GGA-PBE predicts that WReS4 in P-6m2 has a density of states within about 0.2 eV of the Fermi level of 0.508 states/eV per atom, a spin polarisation near the Fermi level of 21.18 % and a largest spin moment on one atom of 0.444 μB. GGA-PBEsol gives NbTlO3 in Pbcm, orthorhombic a volume of 17.7 Å³ per atom. SevenNet-0 (machine-learned potential) predicts that In2LaSiGe in I4mm, tetragonal has a volume of 24.7 Å³ per atom. As measured, AlAs (F-43m) has a smallest direct gap of 2.9 eV (300 K). PBE+D2 gives wurtzite AlAs a theoretical smallest direct gap of 1.758 eV. r²SCAN predicts that a sheet of SnO (+2.4% uniaxial strain along the shortest lattice vector) has an electron affinity of 2.31 eV. DFT-LDA gives MoZrBa2O6 in Fm-3m, cubic (uniaxially strained by -3.6% along [111]) (remark: doubtful) a largest spin moment on one atom of 0.001 μB. GGA-PBE predicts that SnCsClI2 in Pmmm, orthorhombic has a volume of 44.0 Å³ per atom. GGA-PBEsol predicts that InGaPAs in P3m1 (+1% biaxial strain in the (11-20) plane) has an energy relative to the unstrained cell of 1.974 meV/atom and a mean in-plane stress, positive in tension of 1.368 GPa. r²SCAN predicts that wurtzite InN in P6_3mc, hexagonal ((0001) biaxial strain, ε = +2%) has an energy relative to the unstrained cell of 9.650 meV/atom and a mean in-plane stress, positive in tension of 4.899 GPa. GGA-PBEsol gives Ti3Hf2N5 in R-3m, rhombohedral a lattice constant a of 3.066 Å, a lattice constant c of 37.37 Å, a density of 9.341 g/cm³, a mean distance to the nearest neighbour of 2.156 Å, a shortest distance from Hf to its first shell of neighbours of 2.201 Å and a longest distance from Hf to its first shell of neighbours of 2.221 Å. GGA-PBEsol gives Al2GaN3 in P-3m1, trigonal ((10-10) biaxial strain, ε = +3.6%) a lattice constant c of 7.373 Å, a density of 5.005 g/cm³, a mean distance to the nearest neighbour of 2.024 Å, a shortest distance from Ga to its first shell of neighbours of 2.061 Å, a longest distance from Ga to its first shell of neighbours of 2.169 Å and a strain normal to the (10-10) plane of -1.386 %. GGA-PBEsol gives TiHfN2 in P-6m2, hexagonal ((10-10) biaxial strain, ε∥ = -3%, ε⊥ = 0) a magnetic moment of 0.11 μB per atom.